We ran r²SCAN on shear displacement of 1/6[11-2] across the (111) slip plane in Ir (Fm-3m, no. 225) (ε∥ = +2% (biaxial, in-plane, tension positive)) and found that its magnitude of the slip vector is 1.601 Å.

When shear displacement of 1/2[110] across the (001) slip plane in Si (Fd-3m, no. 227) (interlayer distance across the slip plane: 1.36 Å) is calculated with r²SCAN, the magnitude of the slip vector is 3.850 Å.

When shear displacement of 1/3[2-1-10] across the (0001) slip plane in O1 Zn1 (P6_3mc, no. 186) (cut between bilayers, i.e. shuffle set) is calculated with r²SCAN, the magnitude of the slip vector is 3.236 Å.

When shear displacement of 1/6[11-2] across the (111) slip plane in Ga1 P1 (F-43m, no. 216) (glide-set plane, stretched 3% along the slip-plane normal, with the work term of that constant normal stress included in the energy) is calculated with r²SCAN, the magnitude of the slip vector is 2.226 Å.

When slip by 1/3[-12-10] on (10-10) in CdS (P63mc) (between atomic planes 1.20 Å apart, between its closer planes) is calculated with r²SCAN, the magnitude of the slip vector is 4.164 Å.

We ran r²SCAN on slip by 1/2[1-10] on (111) in CdTe (F-43m) (in the shuffle set, under 2% compressive biaxial strain in the plane) and found that its magnitude of the slip vector is 4.544 Å.

When shear displacement of 1/2[1-10] across the (111) slip plane in As1 In1 (F-43m, no. 216) (shuffle set, 2% biaxial compressive strain in the slip plane) is calculated with r²SCAN, the magnitude of the slip vector is 4.233 Å.

When shear displacement of 1/6[11-2] across the (111) slip plane in As1 Ga1 (F-43m, no. 216) (glide set, electron-doped to 2×10²⁰ e⁻/cm³) is calculated with r²SCAN, the magnitude of the slip vector is 2.314 Å.

When shear displacement of 1/2[1-10] across the (110) slip plane in Hf1 N1 (Fm-3m, no. 225) is calculated with r²SCAN, the magnitude of the slip vector is 3.200 Å.

We ran r²SCAN on shear displacement by [001] across the (010) plane in Si1 Ti1 (Pnma, no. 62) (slip between neighbouring atomic layers 1.82 Å apart, cell setting with b < c < a) and found that its magnitude of the slip vector is 4.990 Å.

When shear displacement of 1/6[11-2] across the (111) slip plane in Ge (Fd-3m, no. 227) (slip between the narrowly spaced planes (glide set), biaxial in-plane strain of −2%) is calculated with r²SCAN, the magnitude of the slip vector is 2.271 Å.

We ran r²SCAN on shear displacement of 1/2[110] across the (001) slip plane in Ga1 N1 (F-43m, no. 216) (interlayer distance across the slip plane: 1.12 Å) and found that its magnitude of the slip vector is 3.181 Å.

We ran r²SCAN on shear displacement of 1/6[11-2] across the (111) slip plane in B1 N1 (F-43m, no. 216) (glide set, electron-doped to 10×10²⁰ e⁻/cm³) and found that its magnitude of the slip vector is 1.474 Å.

When shear displacement of 1/6[11-2] across the (111) slip plane in B1 P1 (F-43m, no. 216) (glide-set slip) is calculated with r²SCAN, the magnitude of the slip vector is 1.852 Å.

When slip by 1/2[1-11] on (110) in Ta (Im-3m) is calculated with r²SCAN, the magnitude of the slip vector is 2.862 Å.

We ran r²SCAN on shear displacement of 1/2[1-10] across the (110) slip plane in Mg1 O1 (Fm-3m, no. 225) and found that its magnitude of the slip vector is 2.973 Å.

We ran r²SCAN on shear displacement of 1/2[1-10] across the (111) slip plane in Pb1 S1 (Fm-3m, no. 225) and found that its magnitude of the slip vector is 4.225 Å.

When shear displacement by [1-10] across the (112) plane in As1 Nb1 (I4_1md, no. 109) (interlayer distance across the slip plane: 1.89 Å) is calculated with r²SCAN, the magnitude of the slip vector is 4.891 Å.

We ran r²SCAN on slip by 1/3[-12-10] on (10-10) in Hf (P63/mmc) (under 2% compressive biaxial strain in the plane) and found that its magnitude of the slip vector is 3.134 Å.

We ran r²SCAN on shear displacement of 1/3[2-1-10] across the (0001) slip plane in Re (P6_3/mmc, no. 194) and found that its magnitude of the slip vector is 2.759 Å.

When shear displacement of 1/2[1-10] across the (110) slip plane in Pb1 Se1 (Fm-3m, no. 225) is calculated with r²SCAN, the magnitude of the slip vector is 4.369 Å.

When shear displacement of 1/2[1-10] across the (111) slip plane in Al3 Sc1 (Pm-3m, no. 221) (interplanar spacing at the slip plane 2.29 Å, 3% compressive strain normal to the slip plane, work against the constant normal stress included) is calculated with r²SCAN, the magnitude of the slip vector is 2.890 Å.

We ran r²SCAN on shear displacement of 1/2[1-10] across the (111) slip plane in N1 Sc1 (Fm-3m, no. 225) and found that its magnitude of the slip vector is 3.180 Å.

When shear displacement of 1/3[-1100] across the (0001) slip plane in C1 Si1 (P6_3mc, no. 186) (glide set of the 4H polytype, with 10×10²⁰ conduction electrons per cubic centimetre) is calculated with r²SCAN, the magnitude of the slip vector is 1.777 Å.

We ran r²SCAN on shear displacement of 1/2[1-11] across the (110) slip plane in Mo (Im-3m, no. 229) (εzz = +3% (z ∥ plane normal), enthalpy at the corresponding fixed σzz) and found that its magnitude of the slip vector is 2.729 Å.

We ran r²SCAN on shear displacement of 1/6[11-2] across the (111) slip plane in C (Fd-3m, no. 227) (glide set, p = 10×10²⁰ cm⁻³) and found that its magnitude of the slip vector is 1.453 Å.

We ran r²SCAN on slip by 1/3[-12-10] on (10-10) in Ru (P63/mmc) (under 3% compressive strain along the plane's normal, counting the work against that constant stress) and found that its magnitude of the slip vector is 2.704 Å.

When shear displacement of 1/3[-1-123] across the (11-22) slip plane in Os (P6_3/mmc, no. 194) is calculated with r²SCAN, the magnitude of the slip vector is 5.113 Å.

We ran r²SCAN on shear displacement of 1/2[1-10] across the (111) slip plane in Al1 As1 (F-43m, no. 216) (shuffle-set slip, εzz = −3% (z along the slip-plane normal), with the work term for the corresponding constant stress) and found that its magnitude of the slip vector is 4.016 Å.

We ran r²SCAN on shear displacement by [100] across the (010) plane in P1 Ta1 (I4_1md, no. 109) (interlayer distance across the slip plane: 1.66 Å) and found that its magnitude of the slip vector is 3.323 Å.

When shear displacement of 1/2[110] across the (001) slip plane in Cu3 Pt1 (Pm-3m, no. 221) (interlayer distance across the slip plane: 1.84 Å) is calculated with r²SCAN, the magnitude of the slip vector is 2.605 Å.

We ran r²SCAN on shear displacement of 1/2[110] across the (001) slip plane in Pt3 Ti1 (Pm-3m, no. 221) (interlayer distance across the slip plane: 1.96 Å) and found that its magnitude of the slip vector is 2.773 Å.